{"compound": "α-quartz SiO2(0001) with 9.7 geminal silanols per nm²", "system": "etch step (*O)SiF3 + HCl(g) + NH3(g) → *OH + NH3(g) + SiClF3(g) (HCl breaking the last Si-O back bond, with NH3 as the proton's relay; once the site has reacted with 1 HF), 1.44 nm² cell", "method": "RPBE//r2SCAN+rVV10", "remark": "r2SCAN+rVV10 missed its lab check on barriers; a barrierless path may exist; a higher saddle may lie on the way; a proton is already shared or passed in the adsorbed state; the saddle covers only a later part of the step", "reaction barrier measured from the adsorbed initial state [eV]": 2.18, "overall activation barrier including desorption (largest uphill energy difference from any state to a later one) [eV]": 2.18}